Computed values

At the r²SCAN level, diffusion of the interstitial B along the Σ9 (221)[1-10] symmetric tilt grain boundary in CsCl-type RuAl (remark: not checked against measurements; some host atoms leave their sites in the lowest form) shows a ΔE$_{seg}$ (reference: same defect in bulk RuAl, negative = segregation favored) of -1.78 eV.